When a neutral Fe monovacancy (V_Fe) in titanium iron silicide TiFeSi [P-62m] (27-atom host supercell, chemical potentials taken from the elemental phases) is calculated with r2SCAN+rVV10, the formation energy is 1.76 eV. We ran LDA on a neutral Cu interstitial (Cu_i) in potassium telluride K2Te5 [C2/m] (28-atom simulation cell, K-rich chemical potentials) (remark: doubtful: it includes the strain energy of another functional's geometry) and found that its formation energy is 0.17 eV. When a neutral Se monovacancy (V_Se) (site 1 of 3) in Ge4Se3Te [Pm] (32-atom host supercell, chemical potentials taken from the elemental phases) is calculated with HSE06 (remark: doubtful: it includes the strain energy of another functional's geometry), the formation energy is 2.43 eV. When a neutral Zr-on-In antisite (Zr_In) in Zr2PdNi3In2 intermetallic [P-4m2] (32-atom host supercell, chemical potentials taken from the elemental phases) is calculated with r2SCAN, the formation energy is 0.44 eV. When a neutral Ga vacancy (site 1 of 2) in GaAl2As3 [Pm] (24-atom cell, from the pure elements) is calculated with OFR2 (remark: doubtful: it includes the strain energy of another functional's geometry), the formation energy is 3.68 eV. We ran PET-OMat-S (machine-learned potential) on a neutral Ge monovacancy (V_Ge) (site 6 of 8) in SnGe8Si3 [Cm] (24-atom host supercell, chemical potentials taken from the elemental phases) (remark: doubtful: a label or description may not fit the structure that was computed) and found that its formation energy is 2.31 eV. We ran AM05 on a neutral Zr monovacancy (V_Zr) (13-fold site) in MgZr2Pt intermetallic [P4mm] (32-atom host supercell, chemical potentials taken from the elemental phases) (remark: doubtful: it includes the strain energy of another functional's geometry) and found that its formation energy is 3.69 eV. We ran PBEsol on a neutral Y vacancy in YAuSi [P63mc] (24-atom cell, from the pure elements) and found that its formation energy is 3.98 eV. When the neutral Ni self-interstitial (Ni_i) in nickel cobalt telluride NiCo2Te4 [I41/amd] (28-atom host supercell, chemical potentials taken from the elemental phases) is calculated with PBEsol (remark: doubtful: it relaxed to a cell whose proportions differ from the given one's by over 8%), the formation energy is 0.41 eV. When a neutral C interstitial (C_i) in V3Pd2 intermetallic [I4/mmm] (25-atom host supercell, chemical potentials taken from the elemental phases) is calculated with r2SCAN, the formation energy is -0.32 eV. We ran SevenNet-0 (machine-learned potential) on a neutral Bi monovacancy (V_Bi) in TiPd6Bi intermetallic [P4/mmm] (32-atom host supercell, chemical potentials taken from the elemental phases) and found that its formation energy is 1.60 eV. When a neutral Hg-on-Ir antisite in Ir2HgO6 [P-31m] (27-atom cell, from the pure elements) is calculated with PBEsol (remark: doubtful), the formation energy is 3.16 eV. We ran PBEsol on a neutral Pd monovacancy (V_Pd) (site 4 of 4) in MgHf2Pd9 intermetallic [P4/mmm] (24-atom host supercell, chemical potentials taken from the elemental phases) and found that its formation energy is 1.93 eV. When a neutral Mg-on-Zr antisite (Mg_Zr) in Mg2Zr3Pd3 intermetallic [P63/mcm] (32-atom host supercell, chemical potentials taken from the elemental phases) is calculated with SG4 (remark: doubtful: it includes the strain energy of another functional's geometry), the formation energy is 0.15 eV. We ran r2SCAN on a neutral Cd vacancy (site 5 of 6) in Cd6ZnTe7 [R3m] (42-atom cell, from the pure elements) and found that its formation energy is 2.87 eV. When a neutral Cu-on-Mg antisite (Cu_Mg) in MgPtCu4 intermetallic [F-43m] (24-atom host supercell, chemical potentials taken from the elemental phases) is calculated with r2SCAN+SOC, the formation energy is 1.44 eV.